First-principles data

## trigonal GaIn3N4 in P3m1, under biaxial strain of +1.5% in the (0001) plane, other dimensions fixed
HSE06 results
calculated bandgap energy: 0.92 eV

## orthorhombic Fe2NiPt in Pmm2, ε_biax = -0.5% in the (010) plane
LDA results
calculated bandgap energy: 0.00 eV

## hexagonal CrPTi in P-62m
rev-vdW-DF2 results
calculated bandgap energy: 0.00 eV

## K2MgSnF6 in Fm-3m, at 5 GPa
B3LYP results
calculated bandgap energy: 5.60 eV

## orthorhombic O8Si3Ti in Cmmm
LDA results
calculated bandgap energy: 1.65 eV

## In2GaYN4 in P3m1
PBE0@PBE results
calculated bandgap energy: 1.89 eV

## trigonal HgS2Zn in P3m1, under 1 GPa
PBE0@PBE results
calculated bandgap energy: 1.94 eV

## tetragonal AuFePd6 in P4/mmm
PBEsol results
calculated bandgap energy: 0.00 eV